PBEsol on HSE06 bands with spin–orbit coupling run on lithium yttrium telluride (LiYTe2) in I4_1/amd finished: electron mobility at 300 K (mean over directions) = 78.67 cm²/(V s), electron mobility at 300 K (in the basal plane) = 101.9 cm²/(V s), electron mobility at 300 K (along c) = 32.16 cm²/(V s), hole mobility at 300 K (mean over directions) = 90.93 cm²/(V s), hole mobility at 300 K (in the basal plane) = 85.11 cm²/(V s), hole mobility at 300 K (along c) = 102.6 cm²/(V s)